{"formula": "C12H28BrN", "sg": "I-4", "xc": "r2SCAN+rVV10 shifted to the HSE06 gap", "refractive index at long wavelengths": 1.60, "electronic permittivity": 2.56, "refractive index at 589 nm": 1.62, "birefringence at long wavelengths": 0.005, "birefringence at 589 nm": 0.005, "Abbe number": 54}
{"formula": "orthorhombic MoNa₃O₃N", "sg": "Pmn2₁", "xc": "r2SCAN shifted to the HSE06 gap", "refractive index at long wavelengths": 1.79, "electronic permittivity": 3.19, "refractive index at 589 nm": 1.83, "birefringence at long wavelengths": 0.174, "birefringence at 589 nm": 0.196, "Abbe number": 27}